With r2SCAN+rVV10, we obtain for KCuZrCl6 in P-31c an avg. Bader vol. (K) of 21.6 Å^3, an avg. Bader vol. (Cu) of 12.1 Å^3, an avg. Bader vol. (Zr) of 11.8 Å^3 and an avg. Bader vol. (Cl) of 32.0 Å^3.

With DFT (r2SCAN), we obtain for TiCrSi in Pnma an avg. Bader vol. (Ti) of 10.6 Å^3, an avg. Bader vol. (Cr) of 12.7 Å^3 and an avg. Bader vol. (Si) of 19.1 Å^3.